DFT results

1. amorphous InGaZnO4 of low density (5.24 g/cm³), O atom (bonded to 2 Ga and 2 Zn; 3.57 Å from the defect) at interstitial H (charge +1; as a hydroxyl; nearest metals Zn at 2.7 Å, Zn at 2.7 Å, Zn at 2.7 Å, Zn at 3.5 Å and In at 3.8 Å): LAK on r²SCAN geometries (remark: such values missed their lab check; a learned potential made the glass) ¹⁷O quadrupole coupling constant (C_Q) -3.06 MHz